First-principles data

Task: estimate the r2SCAN+rVV10//rev-vdW-DF2 result for solid Pt(C8H5F3NO)2 (C8H5F3NO has SMILES [O-]C(=Cc1ccccn1)C(F)(F)F) (molecular crystal, space group P-1, Z = 2 in the primitive cell) (remark: the same calculation in rev-vdW-DF2 missed its lab check on differences between like compounds).
Answer: molar sublimation enthalpy Δ_subH_m(298 K) 158.6 kJ mol⁻¹

Task: estimate the PBE0-D4//rev-vdW-DF2 result for solid Cr(C5H4Me)2 (molecular crystal, space group P21/c, Z = 4 in the primitive cell) (remark: the same calculation in rev-vdW-DF2 missed its lab check on differences between like compounds).
Answer: molar sublimation enthalpy Δ_subH_m(298 K) 77.5 kJ mol⁻¹

Task: estimate the PBE0-D4//rev-vdW-DF2 result for solid Nd(C12H22NO2)3 (C12H22NO2 has SMILES CCC(C=C([O-])C(C)(C)C)=NCCOC) (molecular crystal, space group P-1, Z = 2 in the primitive cell) (remark: the same calculation in rev-vdW-DF2 missed its lab check on differences between like compounds).
Answer: molar sublimation enthalpy Δ_subH_m(298 K) 147.0 kJ mol⁻¹

Q: What does PBE0-D4//rev-vdW-DF2 give for solid C16H41N3Si3 (SMILES CC(C)N=C(N(C(C)C)[Si](C)(C)C)N([Si](C)(C)C)[Si](C)(C)C) (molecular crystal, space group P-1, Z = 2 in the primitive cell) (remark: the same calculation in rev-vdW-DF2 missed its lab check on differences between like compounds)?
A: The molar sublimation enthalpy Δ_subH_m(298 K) is 93.6 kJ mol⁻¹.

Q: What does r2SCAN-D4//rev-vdW-DF2 give for solid Fe(C5H4Me)2 (molecular crystal, space group P21/c, Z = 4 in the primitive cell) (remark: the same calculation in rev-vdW-DF2 missed its lab check on differences between like compounds)?
A: The molar sublimation enthalpy Δ_subH_m(298 K) is 78.6 kJ mol⁻¹.

Task: estimate the r2SCAN-D4//rev-vdW-DF2 result for the sublimation Sn3(Me)6S3(s) → Sn3(Me)6S3(g) (molecular crystal, space group P43212, 4 formula units per primitive cell) (remark: the same calculation in rev-vdW-DF2 missed its lab check on differences between like compounds).
Answer: molar sublimation enthalpy Δ_subH_m(298 K) 103.2 kJ mol⁻¹